Simulation summary

[LAK on r2SCAN geometries] amorphous InGaZnO4, In atom (neighbours O at 2.15, 2.17, 2.27 and 2.37 Å; nearest metal Zn at 2.95 Å; 2.23 Å from the defect) with the most spin in its sphere at an O vacancy holding one H (charge 0; as H on metal; the missing O was bonded to 2 In, 1 Ga and 1 Zn; nearest metals Ga at 2.1 Å, In at 2.2 Å, Zn at 2.3 Å, In at 2.3 Å and Zn at 3.3 Å) (remark: not checked against measurements; a learned potential made the glass; the structure isn't a minimum in HSE06; it may ionize in a larger cell; the isotropic part lacks core polarization; this form is never the stable one in HSE06): ¹¹⁵In Fermi contact hyperfine coupling = 6909 MHz, smallest-magnitude eigenvalue of the In-115 hyperfine matrix = 6822 MHz, A_mid(¹¹⁵In) (hyperfine principal value of intermediate magnitude) = 6824 MHz, largest-magnitude principal value of the ¹¹⁵In hyperfine tensor = 7082 MHz